Calculated properties

r²SCAN + T-matrix and Boltzmann transport predicts that Gd on Ga's site in β-Ga2O3 (C2/m) (octahedral Ga site, neutral, 1e20 defects/cm³, 300 K, relaxation-time approximation) (remark: this method missed its lab check) has a vibrational frequency below which modes carry 50% of the phonon heat flux of 2.2 THz and a phonon mean free path (MFP) at which cumulative κ reaches 50% of the total of 42 nm.

rev-vdW-DF2 gives the reaction Al(CH3CH(CH2)CH3)3* → Al(CH3CH(CH2)CH3)2* + CH3CH(CH2)CH3* on Al-terminated θ-CuAl2(001) precovered with 1.1 iPr-amd per nm² (1.83 nm² cell, iPr-amd: N,N'-diisopropylacetamidinate) (remark: this method missed its lab check on clean surfaces' barriers; an adsorbed state may be short-lived; the layer rearranges into a higher form than its reference, and a lower one may exist; the barrier may be far too high, as the top wasn't joined to the reactant; no saddle, as the path falls straight to the products) an Ea along the proposed path (from the adsorbed reactant) of 0.53 eV.

HSE06 predicts that Sn on Ga's site next to a vacancy of N in wurtzite GaN (P63mc) (charge +1, spin 1/2, about C1 symmetry, nucleus: Ga with 4 N at 1.94 to 1.96 Å, 5.18 Å from the atom with the most spin) (remark: the isotropic part lacks core polarization) has an isotropic hf interaction constant a of ⁶⁹Ga of 48.6 MHz and an anisotropic part (A∥ − a_iso)/2 of the ⁶⁹Ga hyperfine interaction of 3.38 MHz.

RPBE//r²SCAN+rVV10 predicts that the reaction NH2(g) + H* → NH3(g) (abstraction by a radical) at a surface N adatom on H-covered InN(0001)-2×2 with N adatoms (1.30 nm² cell) (remark: not checked against measurements) has a reaction energy ΔE, separated reactants → separated products of -0.21 eV, a product-complex energy relative to the separated reactants (products adsorbed, not yet desorbed) of -0.47 eV and a desorption energy of the gaseous product of 0.26 eV.

DD-r²SCAN predicts that the Lu-Lu pair (LuHf–LuHf) in m-hafnium(IV) oxide (total magnetic moment 1 μB for q = -1 and 0 μB for q = -2, metastable configuration at q = -1) (remark: one charge is never the lowest (negative U); the pair isn't bound at some charges; from an extrapolated curve; such values missed their lab check) has a reorganization energy in charge state -1, from the optimized geometry of charge state -2 of 1.19 eV and a Huang–Rhys factor on the q = -1 potential energy surface, starting from the q = -2 structure of 40.

r²SCAN+rVV10 gives the reaction O-H* + SiH2Cl2 → O-SiH2Cl* + HCl (first ligand exchange) on hydroxylated m-ZrO2(-111) with 4.5 bridging OH groups per nm² (1.33 nm² supercell) a ZPE(adsorbed state before reaction) − ZPE(separated reactants) of 0.07 eV and a ΔZPE of reaction (separated reactants → separated products) of -0.10 eV.

r²SCAN+rVV10 gives antipolar orthorhombic (Pbca) Hf0.5Zr0.5O2 with Sr on 3.12% of the cation sites and compensating vacancies on 1.56% of the O sites (clamped to the polar phase's (111) plane at +2% biaxial strain, in its own lowest orientation, one quasi-random Zr16Hf15SrO63 cell) an effective coordination number of Sr of 6.6, a mean interatomic distance from Sr to its bonded neighbors of 2.489 Å, an effective coordination number of Hf of 6.6, a mean interatomic distance from Hf to its bonded neighbors of 2.140 Å, an effective coordination number of Zr of 6.6 and a mean interatomic distance from Zr to its bonded neighbors of 2.159 Å.

binary-encounter-Bethe (BEB) theory on G0W0 levels//ωB97X-D3(BJ) gives gaseous ZnH(NEt2) (name: (diethylamido)hydridozinc) (remark: not checked against measurements) a total electron-impact ionization cross section at 8 eV of 0.0328 Å², a total electron-impact ionization cross section at 10 eV of 0.415 Å², a total electron-impact ionization cross section at 12 eV of 0.920 Å², a total electron-impact ionization cross section at 15 eV of 2.65 Å², a total electron-impact ionization cross section at 20 eV of 6.27 Å² and a total electron-impact ionization cross section at 30 eV of 11.7 Å².

r²SCAN ΔSCF predicts that Rh at a substitutional site (RhC) in diamond (carbon) (charge +1, atom: C with 4 C at 1.50 to 1.56 Å and 1 Rh at 2.57 Å, 2.6 Å from the defect) (remark: such values missed their lab check; one k-point can split like atoms by about 0.3 eV) has a C 1s binding energy shift with respect to the pristine bulk of 0.84 eV, an initial-state component of the carbon 1s XPS chemical shift, referenced to the defect-free host of 0.91 eV and a screening contribution to the C 1s binding-energy shift with respect to the pristine crystal of -0.07 eV.

rev-vdW-DF2 gives Si3H8 on the Ni-terminated (100) surface of δ-Ni2Si (axes b < a < c) bearing 13.4 Si atoms per nm² (supercell area of 1.05 nm²) a length of the longest Si-H bond within the adsorbed species of 1.50 Å and a d(Si–Si) in the adsorbate of 2.35 Å.

r²SCAN-D4//ωB97X-D3(BJ) predicts that the reactant complex of the gas-phase reaction MoCp2 + Si(OH)(NH2)3 → MoH(OSi(NH2)3)Cp2 (triplet; second reactant: a molecular model of a silanol on nitride; surface modeled: silicon nitride) (remark: not checked against measurements) has a 298 K enthalpy referenced to the isolated reactants of -31.2 kJ/mol.

r²SCAN+rVV10 predicts that Zn6 cluster on Al(111) (before reaction with the surface) (remark: this method missed its lab check; a larger cell may hold a lower, longer shape) has a heaped or upright form energy, taken relative to the flat-lying form of 0.18 eV.

r²SCAN+rVV10 predicts that an Al atom (bonded to 3 H and N, and to O of the surface) of intact adsorbed AlH3(NMe3) on hydroxylated α-Al2O3(0001) (15.3 bridging OH/nm²) (at a coverage of 0.73/nm²) has a shortest Al–H bond length of 1.62 Å, a largest bond length d(Al–H) of 1.64 Å, a length of the Al–N bond of 2.22 Å, a bond length between adsorbate Al and surface O of 1.99 Å and a height relative to the topmost heavy atom of the surface before adsorption of 2.1 Å.

HSE06 gives a substitutional Si impurity at the B site (SiB) in zinc-blende boron nitride (spin magnetic moments of 1 and 0 μB in charge states 0 and -1, respectively) (remark: one charge is never the lowest (negative U); from an extrapolated curve; such values missed their lab check) a reorganization energy in charge state -1, from the optimized geometry of charge state 0 of 3.56 eV and a Huang–Rhys factor on the q = -1 potential energy surface, starting from the q = 0 structure of 37.

RPBE gives boron monoarsenide (BAs) (No. 216) (uniaxial deformation normal to the (110) planes, Poisson effect suppressed) a true axial stress σt under 18% tensile strain of 28.4 GPa, a true axial stress σt under 21% tensile strain of 29.5 GPa, a true axial stress σt under 24% tensile strain of 29.7 GPa, a true axial stress σt under 27% tensile strain of 29.3 GPa and a true axial stress σt under 30% tensile strain of 28.3 GPa.

LDA gives carbon-substituted ZrO2 in the antipolar orthorhombic Pbca structure (1.56% of anion sites substituted, compensating vacancies on 1.56% of oxygen sites) (no external stress, supercell composition Zr32CO62) (remark: not checked against measurements) a minimum pseudocubic lattice parameter of 4.994 Å, an intermediate axis length of the pseudocubic unit cell of 5.054 Å and a max(apc, bpc, cpc) of 5.211 Å.

rev-vdW-DF2 predicts that a bilayer of GaSe-type Ga2SeTe (Te-Ga-Ga-Se from the bottom) on SnSe2 in AbC AbbA stacking (site order bottom to top, uppercase = anion, coherently strained layers) (remark: not checked against measurements; rough, as the gap is nearly or fully closed; sensitive to the choice of valence shells) has an interlayer distance between facing atomic planes of 3.136 Å.

r²SCAN+rVV10 on rev-vdW-DF2 geometries gives an ordered monolayer of the alkyne C8H6 (R-C≡CH → RCC* + ½ H2, R = phenyl) on bare Ag(111) substrate (3.97 molecules/nm², 2 per cell) (remark: this kind of calculation missed its lab check; such changes were mostly too negative) a change in work function after coating (Δφ) of -1.18 eV.

r²SCAN with half a core hole predicts that an O atom (neighbours Ga at 1.85 Å (which has 4 O), Ga at 1.90 Å (5 O), In at 2.10 Å (6 O); 2.37 Å from the defect) at an O vacancy (charge +2; the missing O was bonded to 1 In and 2 Ga; nearest metals In at 2.3 Å, Ga at 2.5 Å, Ga at 2.9 Å, Ga at 3.1 Å and Ga at 3.3 Å) in a-InGaO (In:Ga = 1:5) (remark: such values missed their lab check; a learned potential made the glass; includes a lasting rearrangement of the glass) has an O K-edge NEXAFS onset shift referenced to the same atom without the defect of -1.00 eV and an O K-edge XAS centroid shift vs. the same atom in the defect-free structure of 0.27 eV.

DD-PBE0 on HSE06 geometries predicts that the B-N pair (B(Al)–N(i)) in wurtzite aluminium nitride (net charge +1, S = 1 spin state, roughly Cs-symmetric) (remark: such values missed their lab check; the ground state is unsure; not corrected for spin contamination; values under 150 MHz may be the supercell's) has a spin-spin dipolar zero-field splitting parameter D of 16899 MHz and an unsigned ZFS E value (electron spin dipolar term only) of 134 MHz.

PBEsol predicts that cleavage along the (10-11) plane of cobalt metal (Co) (No. 194) (fracture between adjacent planes of atoms initially 1.56 Å apart) has a traction at a rigid opening displacement of 0.15 Å of 21.5 GPa, a traction at a rigid opening displacement of 0.3 Å of 33.0 GPa, a traction at a rigid opening displacement of 0.45 Å of 37.9 GPa, a traction at a rigid opening displacement of 0.56 Å of 38.9 GPa, a traction at a rigid opening displacement of 0.6 Å of 38.7 GPa and a traction at a rigid opening displacement of 0.8 Å of 36.1 GPa.

ωB97M-V/SMD//B3LYP-D4 with 12 explicit outer waters gives the Ru(C3H2O4)3³⁻ ion in water solution (octahedral, doublet, ligand bound by 6 carboxyl O; ligand, in any protonation state: malonate) a total charge on the outer waters from IAO population analysis of -0.77 e.

r²SCAN predicts that a Zn atom (bonded to 4 O; 3.72 Å from the defect) at an O vacancy (charge 0; the missing O was bonded to 1 Ga and 2 Zn; nearest metals Zn at 1.3 Å, Ga at 1.6 Å, Zn at 2.2 Å, Zn at 3.4 Å and Ga at 3.4 Å) in a-GaZnO (Ga:Zn = 1:2) (remark: such values missed their lab check; a learned potential made the glass) has a ⁶⁷Zn quadrupolar coupling constant C_Q of 32.0 MHz and a quadrupolar asymmetry of 0.61.

rev-vdW-DF2 gives Hf(NH)F(a) → Hf(NH)(a) + F(a) on HfN(100)-Hf/N (remark: this method missed its lab check) an intrinsic activation energy of the surface step, from the adsorbed reactant of 1.44 eV.